{"compound": "post-titanite CaGe2O5", "system": "C incorporated on the O sublattice (CO) (site 3 of 4), 1 of 20 replaced", "method": "MGGAC", "calculated HOMO-LUMO energy gap ΔEHL [eV]": 1.461}
{"compound": "BaIr2PdGa4", "space_group": "R-3m", "system": "(11-20) slab, 6.4 Å thick", "method": "HSE", "remark": "doubtful", "DOS near EF (about ±0.2 eV) [states/eV per atom]": 0.424}
{"compound": "CsKO", "space_group": "C2/m", "system": "(001) slab, 6.8 Å thick", "method": "DFT-LDA", "calculated VBM–CBM gap [eV]": 0.35}
{"compound": "YSi2", "space_group": "P6/mmm", "system": "Ir substituting for Si, 2.08% Ir", "method": "r2SCAN-L", "DOS near EF (about ±0.4 eV) [states/eV per atom]": 0.477}
{"compound": "AgMnSe2", "space_group": "P-3m1", "system": "(10-10) slab, 13.0 Å thick", "method": "PBEsol+DMFT", "largest persistent d-electron local moment in the paramagnet [Bohr magnetons]": 4.056, "largest instantaneous d-shell moment m_inst [Bohr magnetons]": 4.156}
{"compound": "Zr3InC", "space_group": "Cmcm", "system": "Ga incorporated on the In sublattice (GaIn), 1 of 6 replaced", "method": "r²SCAN", "substitutional energy [eV]": -0.34}
{"compound": "AgSbTe2 (silver antimony telluride)", "space_group": "C2/m", "system": "(010) slab, 8.6 Å thick", "method": "PET-OMat-S (machine-learned potential)", "surface energy [J/m2]": 0.23}
{"compound": "SrCaAu2Ga2", "space_group": "P-3m1", "system": "(11-20) surface, 9.1 Å film", "method": "r2SCAN+SOC", "remark": "doubtful: it includes the strain energy of another functional's geometry", "surface energy [J/m2]": 0.96}